When As2OSe2 (No. 12) is calculated with DFT-LDA, the hole mass (harmonic mean over directions) is 0.530 m_e.

We ran PET-OMat-S (machine-learned potential) on rocksalt SnSe (uniaxial strain ε = -3% along [111]) (remark: without LO-TO splitting) and found that its highest zone-center phonon frequency is 24 cm⁻¹.

We ran r2SCAN meta-GGA on MgAuIn (No. 216) (in the unit cell of MgPtIn) and found that its mean distance to the nearest neighbour is 2.736 Å and its mean distance from the Au site to its 8 nearest neighbours is 2.736 Å.

When Y6AlSnC2 (Fm-3m) is calculated with r2SCAN+SOC, the volume is 23.3 Å³ per atom.

When Pb2Hg2S3Se (No. 166) is calculated with PET-OMAD-S (machine-learned potential) (remark: without LO-TO splitting), the highest zone-center phonon frequency is 217 cm⁻¹.

When La2NiZn (No. 38) (under an applied pressure of 1.5 GPa) is calculated with DFT (PBEsol), the density of states within about 0.2 eV of the Fermi level is 1.065 states/eV per atom and the mean Fermi velocity is 2.432 10⁵ m/s.

We ran rVV10 on HfZrTiS6 (Cm) (-1.2% uniaxial strain along [010]) and found that its energy relative to the unstrained cell is 1.295 meV/atom and its uniaxial stress, positive in tension is -1.593 GPa.

We ran rVV10 on Zr3S4Te2 (P-3m1) (+1% biaxial strain in the (0001) plane) and found that its volume is 26.2 Å³ per atom.

We ran DFT (PBEsol) on YV2Ga2 (No. 139) (under an applied pressure of 5 GPa) and found that its density of states within about 0.2 eV of the Fermi level is 0.944 states/eV per atom.

We ran HSE06 hybrid DFT on BaSr2Ga4O9 (No. 155) (in the unit cell of BaSr2In4O9) and found that its computed band gap is 2.24 eV.

We ran DFT (PBEsol) on Sc3CoIn2 (No. 123) ((110) biaxial strain, ε = +1.2%) and found that its strain normal to the (110) plane is -0.889 %.

We ran HISS on Ni2PbO4 (Fd-3m) and found that its volume is 11.5 Å³ per atom.

We ran r2SCAN meta-GGA on MnSiAl (No. 131) (remark: doubtful) and found that its formation energy is -0.16 eV per atom.

When Ga6PAs4Sb (No. 25) is calculated with GFN1-xTB (tight binding), the elastic Debye temperature is 274.1 K.

We ran r2SCAN+rVV10 on BaSr3Ga4Si4 (No. 187) (remark: doubtful: it includes the strain energy of another functional's geometry) and found that its formation energy is -0.56 eV per atom.

We ran DFT (PBEsol) on Rb2K2SrCa3Sb4 (No. 42) and found that its shear modulus (Hill average) is 8.67 GPa, its Young's modulus (Hill average) is 22.44 GPa, its highest zone-centre vibration of the computed cell is 213.2 cm⁻¹, its energy of mixing from RbKCa2Sb2 and RbKSr2Sb2 in the P4mm structure is 3.933 meV/atom, its Poisson's ratio (Hill average) is 0.295 and its longitudinal speed of sound in a polycrystal is 3.021 km/s.